DFT results

With r2SCAN+rVV10, we obtain for a monolayer of ZrSe2 atop a polar Ga2Se3 monolayer isostructural with α-In2Se3 (1×1 on 1×1 supercell, polar layer strained to match, polarization pointing away from ZrSe2, which sits on the sixfold-coordinated side) (remark: not checked against measurements) an electrostatic potential step (vacuum above minus below) of -1.267 V.